Computed values

Formula & Case & Method & Remark & Segregation energy from an interstitial site in bulk NiAl (negative if bound) (most stable site) [eV] \\
\hline
C interstitial at the Σ5 (310)[001] symmetric tilt grain boundary in CsCl-type NiAl & 0.78 nm² per solute atom & RPBE & not checked against measurements & -1.57 \\